First-principles data

Task: estimate the ωB97X-D3(BJ) result for the gas-phase abstraction Nb((CH3)3CN)(N(CH3)2)3 + H → Nb((CH3)3CN)(CH3NCH2)(N(CH3)2)2 + H2.
Answer: Hirshfeld charge of Nb in the first product 0.78 e, length of the new H-H bond in the second product 0.76 Å and Mayer BO (new H-H bond, product 2) 1.00

Q: What does ωB97X-D3(BJ) give for the gas-phase abstraction NbCl5 + SiH3 → NbCl4 + SiH3Cl?
A: The Hirshfeld charge of Nb in the first product is 0.67 e, the newly formed Si–Cl bond distance in product 2 is 2.05 Å, the Mayer bond order between the newly bonded Si and Cl atoms in the second product is 1.13 and the net charge on Si in the second product from Hirshfeld population analysis is 0.34 e.

Task: estimate the ωB97X-D3(BJ) result for the gas-phase abstraction NbF5 + SiCl3 → NbF4 + SiCl3F.
Answer: Hirshfeld charge of Nb in the first product 1.03 e, newly formed Si–F bond distance in product 2 1.58 Å, Mayer bond order between the newly bonded Si and F atoms in the second product 1.18 and net charge on Si in the second product from Hirshfeld population analysis 0.42 e